Simulation summary

1. In₉Ag₂Ba₃ (#71): DFT (r2SCAN) (remark: metallic, and in good metals electrons carry most of the heat) bulk over shear modulus 1.59, longitudinal sound speed 3.31 km/s, transverse sound speed 1.94 km/s, mean sound speed 2.15 km/s, Debye temperature 210 K, minimum lattice thermal conductivity 0.43 W/(m K)
2. C3H9Cl4SSb (C2/c): r2SCAN+rVV10 bulk over shear modulus 2.19, longitudinal sound speed 3.21 km/s, transverse sound speed 1.71 km/s, mean sound speed 1.91 km/s, Debye temperature 235 K, minimum lattice thermal conductivity 0.63 W/(m K)